Simulation summary

PET-OMat-S (machine-learned potential) predicts that TaW4Ir5 (space group P4/mmm) has a bulk modulus of 310 GPa.